First-principles data

| Crystal | Space group | System | Functional | Density of states within about 0.2 eV of the Fermi level [states/eV per atom] |
|---|---|---|---|---|
| ScSb₂ | I4/mcm | - | LDA | 0.741 |
| Cu₂AuSn₂ | P3m1 | at 3 GPa | PBEsol | 0.382 |